Calculated properties

formula  symmetry  system  theory  remark  result
Nb2WC2  R3m  -  PET-OMat-S (machine-learned potential)  without LO-TO splitting  highest zone-center phonon 613 cm⁻¹
Fe3PtNi2  P3m1  -  PBEsol  -  formation energy 0.0 eV per atom
Zr2C  R-3m  -  LDA  -  volume 16 Å³ per atom
wolframite InTaO4  -  -1% axial strain in the [010] direction  PBEsol  -  energy relative to the unstrained cell 0.599 meV/atom; uniaxial stress, positive in tension -1.588 GPa